Calculated properties

Within DFT-PBE, InSn (Pm-3m) (remark: doubtful) is found to have a structural energy difference relative to the Cmme form of 22.66 meV per atom.